Calculated properties

With HSE, we obtain for TiAuAl(110) [I4mm] (6.2 Å thick layer) (remark: doubtful: it includes the strain energy of another functional's geometry) a specific surface energy of 1.6 J m-2.